According to r2SCAN shifted to the HSE06 gap, W2Sr5N7 (P-1, no. 2) has a refractive index at 589 nm (at 25° from a) of 2.42, a refractive index at 589 nm (at 8° from c) of 2.44 and a refractive index at 589 nm (at 30° from b) of 2.67.